compound	system	functional	remark	transition-state energy relative to the gas-phase reactant [eV]
MoOF<sub>4</sub>* → MoOF<sub>3</sub>* + F* on Mo(110) precovered with 7.1 CH<sub>3</sub>/nm²	1.12 nm² cell	rev-vdW-DF2	this method missed its lab check on clean surfaces' barriers; the barrier may be too high, as the path starts above the reactants' lowest state; the layer rearranges into a higher form than its reference, and a lower one may exist; any barrier to entering the layer is left out	-1.38
reaction Rh(C2H4)2(acac)* → Rh(C2H4)2* + acac* on Rh(111) precovered with 5.7 NH per nm²	1.57 nm² cell, acac: acetylacetonate	r2SCAN+rVV10//rev-vdW-DF2	the same calculation in rev-vdW-DF2 missed its lab check on clean surfaces' barriers; the barrier may be far too high, as the path may not begin at the reactant's lowest pose; any barrier to entering the layer is left out; the slab's lower magnetic state isn't used	-0.78
(CH<sub>3</sub>)<sub>3</sub>CNH<sub>2</sub>* → CH<sub>3</sub>C(CH<sub>2</sub>)(CH<sub>3</sub>)NH<sub>2</sub>* + H* on Ru(0001) precovered with 5.9 CH<sub>3</sub>/nm²	1.02 nm² cell	RPBE//rev-vdW-DF2	any barrier to entering the layer is left out	1.68
the reaction Co(CO)3(NO)* → Co(CO)3* + NO* on Co/Si-terminated CoSi(100) precovered with 5.1 CH3 per nm²	1.17 nm² cell	rev-vdW-DF2	this method missed its lab check on clean surfaces' barriers; the barrier may be too high, as the path starts above the reactants' lowest state; the saddle has no imaginary mode on a rigid slab; the surface itself rearranges; the layer rearranges into a higher form than its reference, and a lower one may exist; any barrier to entering the layer is left out; further bonds break past the saddle	-1.62